First-principles data

Compound	Case	Theory	Remark	Result
gaseous GaF3(thf)⁺	doublet, in loosely held pieces, cation of: trifluoro(tetrahydrofuran)gallium	ωB97X-D3(BJ)	-	Hirshfeld charge of the gallium atom 0.87 e; lowest Hirshfeld partial charge on any F atom -0.28 e; most positive stockholder (Hirshfeld) charge of any F atom -0.24 e; unpaired spin population on gallium from Hirshfeld analysis 0.00; spin population (Hirshfeld) of each fluorine atom 0.00
gaseous GaCl3(OH2)⁺	doublet, cation of: aquatrichlorogallium	ωB97X-D3(BJ)	-	Hirshfeld charge of the gallium atom 0.56 e; lowest Hirshfeld partial charge on any Cl atom -0.08 e; most positive stockholder (Hirshfeld) charge of any Cl atom 0.08 e; Hirshfeld charge on the aqua ligand 0.37 e; unpaired spin population on gallium from Hirshfeld analysis 0.01; minimum Cl atomic spin population (Hirshfeld) 0.00
gaseous GaHEt⁺	singlet, cation of: ethylhydridogallium	ωB97X-D3(BJ)	-	Hirshfeld charge of the gallium atom 0.89 e; net Hirshfeld charge on the single-atom hydrogen ligand of the central gallium -0.01 e; Hirshfeld fragment charge of C2H5 0.13 e
gaseous GaH3(NCMe)⁻	doublet, anion of: (acetonitrile)trihydridogallium	ωB97X-D3(BJ)	-	Hirshfeld charge of the gallium atom 0.15 e; Hirshfeld atomic charge of each terminal H bound to the Ga centre -0.21 e; Hirshfeld charge on the acetonitrile ligand -0.51 e; unpaired spin population on gallium from Hirshfeld analysis 0.06; spin population (Hirshfeld) of each terminal hydrogen attached to the central gallium 0.01; Hirshfeld spin population on the acetonitrile ligand 0.93
gaseous GaH(NH2)	name: amidohydridogallium	ωB97X-D3(BJ)	-	Hirshfeld charge of the gallium atom 0.29 e; net Hirshfeld charge on the single-atom hydrogen ligand of the central gallium -0.12 e; stockholder (Hirshfeld) charge on the amido ligand -0.18 e; unpaired spin population on gallium from Hirshfeld analysis 0.79; Hirshfeld spin population on the terminal H atom bonded to the central Ga 0.14; net spin population on the amido moiety in the Hirshfeld scheme 0.07
gaseous GaBr3(OMe2)⁺	doublet, cation of: tribromo(dimethyl ether)gallium	ωB97X-D3(BJ)	-	Hirshfeld charge of the gallium atom 0.45 e; lowest Hirshfeld partial charge on any Br atom -0.05 e; most positive stockholder (Hirshfeld) charge of any Br atom 0.10 e; Hirshfeld charge on the dimethyl ether ligand 0.40 e; unpaired spin population on gallium from Hirshfeld analysis 0.01; minimum Br atomic spin population (Hirshfeld) 0.00
gaseous GaMe3(SMe2)⁻	doublet, in loosely held pieces, anion of: (dimethyl sulfide)trimethylgallium	ωB97X-D3(BJ)	-	Hirshfeld charge of the gallium atom 0.34 e; unpaired spin population on gallium from Hirshfeld analysis 0.00
gaseous GaH2(NMe3)⁺	singlet, cation of: dihydrido(trimethylamine)gallium	ωB97X-D3(BJ)	-	Hirshfeld charge of the gallium atom 0.60 e; Hirshfeld atomic charge of each terminal H bound to the Ga centre -0.07 e; Hirshfeld charge on the trimethylamine ligand 0.53 e
gaseous GaMe2(OMe)⁻	doublet, anion of: methoxodimethylgallium	ωB97X-D3(BJ)	the ion is at best metastable	Hirshfeld charge of the gallium atom 0.10 e; lowest net Hirshfeld charge of an individual CH₃ ligand -0.33 e; most positive methyl ligand charge (Hirshfeld) -0.32 e; net Hirshfeld charge on the methoxide ligand -0.46 e; unpaired spin population on gallium from Hirshfeld analysis 0.72; min. Hirshfeld spin on one Me ligand 0.10
gaseous GaMe2(OCH2CF3)⁻	doublet, anion of: dimethyl(2,2,2-trifluoroethoxo)gallium	ωB97X-D3(BJ)	-	Hirshfeld charge of the gallium atom 0.13 e; lowest net Hirshfeld charge of an individual CH₃ ligand -0.31 e; most positive methyl ligand charge (Hirshfeld) -0.30 e; Hirshfeld charge on the 2,2,2-trifluoroethoxo ligand -0.51 e; unpaired spin population on gallium from Hirshfeld analysis 0.71; min. Hirshfeld spin on one Me ligand 0.10
gaseous GaMe(NH2)	name: amido(methyl)gallium	ωB97X-D3(BJ)	-	Hirshfeld charge of the gallium atom 0.33 e; charge on the methyl ligand from Hirshfeld population analysis -0.14 e; stockholder (Hirshfeld) charge on the amido ligand -0.19 e; unpaired spin population on gallium from Hirshfeld analysis 0.76; Hirshfeld-partitioned spin population of the methyl fragment 0.17; net spin population on the amido moiety in the Hirshfeld scheme 0.08
gaseous GaCl3(NMe3)⁺	doublet, in loosely held pieces, cation of: trichloro(trimethylamine)gallium	ωB97X-D3(BJ)	-	Hirshfeld charge of the gallium atom 0.55 e; lowest Hirshfeld partial charge on any Cl atom -0.18 e; most positive stockholder (Hirshfeld) charge of any Cl atom -0.11 e; unpaired spin population on gallium from Hirshfeld analysis 0.00; spin population (Hirshfeld) of each chlorine atom 0.00